amorphous InGaZnO4 of low density (5.53 g/cm³), Ga atom (bonded to 4 O; 3.12 Å from the defect) at interstitial H (charge -1; as H on metal; nearest metals Ga at 1.6 Å, Zn at 1.7 Å, Ga at 3.1 Å, Ga at 3.1 Å and Ga at 3.1 Å); DFT (r2SCAN) (remark: such values missed their lab check; a learned potential made the glass; usually not the lowest form at this charge); quadrupole coupling C_Q of ⁷¹Ga: -19.4 MHz; field-gradient asymmetry η: 0.37